DFT results

r2SCAN meta-GGA run on Sr3Ag6Cd5 in Immm, (123) surface finished: surface energy = 0.70 J/m^2
r2SCAN meta-GGA run on α-AlF3 in #167 finished: electronic dielectric permittivity ε_el (r2SCAN meta-GGA) = 1.93
HSEsol run on BeHg3Se4 in #121 finished: calculated E_g = 0.75 eV
r2SCAN meta-GGA run on Fe8Si in #139, (3 3 2) surface plane finished: surface energy = 2.32 J/m^2
AMSET (on r²SCAN's bands) run on PbBrCl in #62 finished: μ_n (photodiode) = 1.5 cm²/Vs, μ_p in the photodiode = 1.7 cm²/Vs
r2SCAN meta-GGA run on ZnMn6GeN2 in #123 finished: enthalpy of formation = -0.38 eV atom⁻¹
r²SCAN+rVV10 run on Ga2MgSiN4 in #121 finished: enthalpy of formation = -1.04 eV atom⁻¹
r²SCAN+rVV10 run on Ca4YO10B3 in #8 finished: enthalpy of formation = -3.28 eV atom⁻¹
r2SCAN meta-GGA run on FeHoO3 in #62 (remark: without scattering by spins) finished: κ_lat along the a axis at 300 K from the phonon Boltzmann equation in r2SCAN = 4.89 W m⁻¹ K⁻¹, b-axis lattice thermal conductivity at 300 K from the Boltzmann transport equation with r2SCAN = 4.70 W m⁻¹ K⁻¹, lattice thermal conductivity κ_L in the c direction at 300 K from the phonon BTE with the r2SCAN functional = 5.07 W m⁻¹ K⁻¹, isotopically pure average lattice thermal conductivity at 300 K (r2SCAN, BTE) = 4.91 W m⁻¹ K⁻¹, lattice thermal conductivity along the most conductive direction at 300 K (BTE, r2SCAN) = 5.07 W m⁻¹ K⁻¹
r2SCAN meta-GGA run on Ga4As3P in P-43m finished: enthalpy of formation = -0.47 eV atom⁻¹
r²SCAN+rVV10 run on LiNaTe in #62, (0 1 1) surface plane finished: surface energy = 0.47 J/m^2
r²SCAN+U run on CrHoO4Br in #2 finished: volume = 16.1 Å³ per atom
r2SCAN meta-GGA run on CaCrO4 in I41/amd finished: crystal density = 3.17 g/cm³, formation energy with respect to competing phases = -173 meV per atom, energy of cohesion = 5.35 eV atom⁻¹ [measured: density 3.22 g/cm³ (293 K)]
r2SCAN meta-GGA run on B1 ZnO finished: shear modulus = 75 GPa, Young's modulus E = 198 GPa [measured: ZnO (P63mc): shear modulus 45.6 GPa (polycrystal, 298 K, density 5700 kg/m3, read from graph), Young's modulus 125 GPa (polycrystal, 298 K)]
r2SCAN meta-GGA run on Al2BiS4 in #126 finished: magnetization M = 0.00 μB/atom
the Bethe-Salpeter equation for an X-ray absorption spectrum (on r²SCAN's bands) run on CsP3O8 in #2, element: P (remark: at one of P's 3 sites) finished: P K-edge XANES first-peak cross section (BSE) = 0.95 Mb